Calculated properties

Calculations on Ga$_{4}$Mo$_{2}$Zr$_{3}$ (P6$_{3}$/mcm) with DFT-r2SCAN yield a formation energy of -0.50 eV per atom.
With DFT-r2SCAN, we obtain for NiScP (P-6m2) a density of 5.03 g/cm³, an energy above competing phases of 25 meV/atom, a cohesive energy of 5.28 eV/atom and a states at Fermi level of 0.46 per eV per atom.
With DFT-r2SCAN, we obtain for the (11-20) surface of Ni3GaSb (P-6m2) (no spin) a surface energy of 1.47 J/m².
With DFT-r2SCAN, we obtain for CuAcSe$_{2}$ (P2$_{1}$/c) a formation energy of -1.55 eV per atom.
Calculations on the (011) surface plane of Zn$_{4}$Pd$_{4}$La$_{3}$ (Immm) with RPBE yield an adsorption energy of N by RPBE of -0.46 eV.
Calculations on as-grown Si:Ga (Ga concentration 10^20 cm⁻³, growth at 850 °C) with VASP (PBEsol with hybrid band edges) yield a log10 of the holes per cm³ of 20.00 and a log10 of the compensating charge per cm³ of 16.92.
With DFT-PBE, we obtain for the yttrium-decorated Σ5(310) boundary of copper a work of separation of 2.85 J/m², a segregation energy of -2.18 eV per solute, an embrittling potency of -0.614 eV per solute and a segregation energy of the least bound solute of -2.18 eV.
Calculations on the (100) surface plane of yttrium monohydride (P4$_{2}$/mmc) with r2SCAN+rVV10 yield a work function of 2.79 eV.
With DFT-r2SCAN, we obtain for CdZn$_{25}$OS$_{25}$ (R3, rhombohedral) a formation energy of -0.99 eV per atom.
Calculations on the (0001) surface plane of Pa$_{4}$KSb$_{5}$ (R-3m) with DFT-PBE yield a work function of 1.26 eV.
With DFT-r2SCAN, we obtain for AlBaSiH (P3m1) a density of 3.78 g/cm³, an energy above competing phases of -75 meV/atom and a cohesive energy of 3.70 eV/atom.
Calculations on Bi$_{2}$AcO$_{4}$I (P4/mmm) with r2SCAN+D4 yield a volume of 20.0 Å³ per atom.
Calculations on rubidium aluminum molybdate (P-3m1) with PBE0 yield a formation energy of -2.30 eV per atom.
Calculations on Pt2O3F2 (C2/c) with DFT-r2SCAN yield a volume of 11.0 Å³ per atom.
With DFT-PBE, we obtain for BaLa3Sb2 (P4/nmm) a formation energy of -0.89 eV per atom.
With DFT-r2SCAN, we obtain for Nb5Sn3Ge (P63/mcm) a net magnetic moment of 0.00 μB per atom.